DFT results

| Formula | Symmetry | Functional | Electron band mass [mₑ] |
|---|---|---|---|
| Cs2NiPo2 | Immm | HSE12 | 0.58 |